DFT results

## high-Σ asymmetric grain boundary in fcc Rh (Σ75, 52.2°, planes (3 -4 0)/(2 -11 10)) with interstitial O, site ranked 148 of 164 by stability with a machine-learned interatomic potential (1 = most stable), 0.92 solute atoms/nm²
r2SCAN results
remark: not checked against measurements
solute energy relative to that at its most favourable site in bulk Rh (negative values indicate a segregation tendency): -0.06 eV

## wurtzite GaN with B on 16.7% of the cation sites, (0001) film at -1% biaxial strain, one quasi-random Ga40B8N48 cell, uniform polarization reversal through the layered hexagonal structure
r2SCAN results
c-axis spontaneous polarization, half the polarization change on switching: 144.4 μC/cm²

## pair of neutral As and Ru atoms in vacuum, lowest-energy electronic solution found, vs. two non-interacting atoms
scalar-relativistic Hartree-Fock results
remark: not checked against measurements
two-body interaction energy at 1.3 Å separation: 43.66 eV
two-body interaction energy at 1.4 Å separation: 27.89 eV
two-body interaction energy at 1.5 Å separation: 17.82 eV
two-body interaction energy at 1.6 Å separation: 11.29 eV
two-body interaction energy at 1.8 Å separation: 4.423 eV
two-body interaction energy at 2 Å separation: 1.472 eV

## monoclinic ZrO2, substitutional ruthenium on the zirconium site (RuZr)
r2SCAN results
remark: the spin is unsure
unpaired electron count at charge -2: 0.0
unpaired electron count at charge -4: 0.0
μ_Ru in the PAW sphere at defect charge state q = +3: 0.73 μB
μ_Ru in the PAW sphere at defect charge state q = +2: 1.36 μB
μ_Ru in the PAW sphere at defect charge state q = +1: 2.13 μB
μ_Ru in the PAW sphere at defect charge state q = 0: 1.57 μB

## beta-Si3N4 (P63/m), antisite nitrogen on the silicon sublattice (NSi), charge -3, C1 symmetry, atom: the defect's N, with 2 N and 1 Si as neighbours
r2SCAN results
remark: further local modes may be missing
Einstein frequency along the stiffest axis (all other atoms fixed): 651 cm⁻¹
ν̃_E (intermediate-stiffness axis, all other atoms fixed): 575 cm⁻¹
lowest vibrational wavenumber from the single-atom partial Hessian (all other atoms frozen): 395 cm⁻¹

## InGaZnO4 with an amorphous structure, O atom (neighbours Zn at 1.90 Å (which has 4 O), Zn at 1.93 Å (5 O), In at 2.05 Å (5 O)), quenched structure 3, no defects, broadening of 1 eV, energy axis shifted so the ZnO peak matches experiment
LAK with a full core hole on r2SCAN geometries results
remark: such values missed their lab check; a learned potential made the glass
oxygen K-edge XAS onset (0.25 Mb cross-section threshold): 531.57 eV
E_centroid (O K-edge XAS, 528–548 eV): 538.68 eV
O K-edge NEXAFS peak position (1st of 4): 534.6 eV
O K-edge XAS peak position (peak 2 of 4): 536.6 eV
O K-edge XANES peak position (peak 3 of 4): 542.4 eV
photon energy of the 4th of 4 absorption maxima at the oxygen K edge: 546.5 eV

## bare monoclinic HfO2(-111), Cl atom (bonded to Mo, and to Hf of the surface; one of 2 alike) of intact adsorbed MoO2Cl2, coverage 0.76 per nm²
PBEsol ΔSCF on r2SCAN+rVV10 geometries results
remark: not checked against measurements
Cl 2p3/2 core-level shift with respect to Mo-bound Cl in gaseous MoO2Cl2: -2.63 eV

## amorphous mixed oxide of indium, gallium and zinc in the atomic proportions 2:1:2, O atom (bonded to 2 In, 1 Ga and 1 Zn; 3.96 Å from the defect) at interstitial H (charge +1; as a hydroxyl; nearest metals Zn at 2.4 Å, Zn at 2.5 Å, In at 2.8 Å, Ga at 3.0 Å and In at 3.1 Å)
r2SCAN results
remark: such values missed their lab check; a learned potential made the glass
¹⁷O quadrupolar coupling constant C_Q: 1.33 MHz
EFG asymmetry parameter η: 0.51

## Ir(CH2CHCH2)* → Ir* + CH2CHCH2* on the Al/Ir-terminated (110) surface of IrAl
harmonic transition-state theory on r2SCAN+rVV10//rev-vdW-DF2 results
remark: the same calculation in rev-vdW-DF2 missed its lab check on barriers; DFT didn't follow the whole path
log10 of the forward rate constant in s⁻¹ at 200 °C: -3.5
log10 of the forward rate constant in s⁻¹ at 300 °C: -0.7
log10 of the forward rate constant in s⁻¹ at 400 °C: 1.3
log10(k_rev/s⁻¹) at 300 °C, per site at unit coverages: 5.1

## amorphous mixed oxide of indium, gallium and zinc in the atomic proportions 2:1:3, Zn atom (neighbours O at 1.93, 1.93, 1.97 and 2.00 Å; nearest metal Zn at 2.82 Å; 3.79 Å from the defect) at interstitial H (charge +1; as a hydroxyl; nearest metals Zn at 2.3 Å, Zn at 2.4 Å, Ga at 2.5 Å, In at 2.9 Å and In at 2.9 Å)
HSE06 on r2SCAN geometries results
remark: such values missed their lab check; a learned potential made the glass
⁶⁷Zn quadrupole coupling constant (C_Q): 13.1 MHz
EFG asymmetry parameter η: 0.60

## gas-phase reaction WO2F2 → WO2F + F
r2SCAN+rVV10//PBE0-D3(BJ) results
ΔrH(298 K): 595.6 kJ/mol

## monoclinic (P21/c) ZrO2 with La on 6.25% of the cation sites and Nb on 6.25% of the cation sites, clamped to the polar phase's (001) plane at 0% biaxial strain, in its own lowest orientation, one quasi-random Zr28La2Nb2O64 cell
PBEsol results
remark: not checked against measurements
shortest edge length of the pseudo-cubic unit cell: 5.086 Å
pseudocubic lattice parameter bpc, with apc ≤ bpc ≤ cpc: 5.278 Å
max(apc, bpc, cpc): 5.304 Å